First-principles data

Ni3Ru2Al6 intermetallic (Immm, #71), (123) surface, non-spin-polarized by LDA -> vacuum work function 4.96 eV
samarium ruthenium silicide (SmRu2Si2) (P2_1/m, #11), (103) surface by r²SCAN -> vacuum work function 4.06 eV
aluminum zirconium telluride (AlZrTe2) (P-3m1, #164), (10-12) surface by r²SCAN -> vacuum work function 4.21 eV
tantalum tungsten carbide (Ta5W4C10) (P-1, #2), (2-10) surface by r²SCAN -> vacuum work function 3.99 eV
(10-11) skutterudite Ir2Sn3Te3 surface (R-3, #148) by r2SCAN+rVV10 -> vacuum work function 4.56 eV
copper selenide (CuSe) (P-3m1, #164), (0001) surface by r²SCAN -> vacuum work function 5.54 eV
Sc4Zr2Ti3Al19 (P4/mmm), (117) surface by r2SCAN+rVV10 -> vacuum work function 4.36 eV
(001) As2Si4W3 surface (I4/mmm, #139) by r2SCAN+rVV10 -> vacuum work function 5.12 eV
VW4Ge2Si (I4/mcm), (100) surface by PBEsol -> vacuum work function 4.39 eV
(0001) B3C15Cs2 surface (P6_3/mmc, #194) by r²SCAN -> vacuum work function 1.27 eV
vanadium rhenium carbide (VRe3C2) (P6_3/mmc, #194), (10-10) surface by PBEsol -> vacuum work function 4.92 eV
iron nickel germanide (FeNi5Ge3) (P6_3/mcm, #193), (11-22) surface by r²SCAN -> vacuum work function 4.75 eV